Computed values

When the HgxZn1−xSe (x = 0.125)/MgS1−xSex (x = 0.1875) heterojunction, (001) orientation, at the in-plane lattice constant of MgS is calculated with HSE06 + spin-orbit coupling, the conduction band offset ΔE_c (positive if lower in Hg0.125Zn0.875Se) is 0.829 eV, the valence band offset ΔE_v (positive if lower in MgS0.8125Se0.1875) is 1.427 eV, the theoretical band gap of Hg0.125Zn0.875Se is 1.847 eV and the theoretical band gap of MgS0.8125Se0.1875 is 4.103 eV.
When the CdS0.3125Se0.5625Te0.125/ZnTe heterojunction, (110) orientation, at the in-plane lattice constant of ZnTe is calculated with HSE06 + spin-orbit coupling, the conduction band offset ΔE_c (positive if lower in CdS0.3125Se0.5625Te0.125) is 1.327 eV, the valence band offset ΔE_v (positive if lower in ZnTe) is -0.667 eV, the theoretical band gap of CdS0.3125Se0.5625Te0.125 is 1.329 eV and the theoretical band gap of ZnTe is 1.989 eV.